perovskite TlCoF3: theory against experiment

Néel temperature: expt.: 94 K | calculated: r²SCAN+U fit to orders, Monte Carlo 109 K; r²SCAN+U 110 K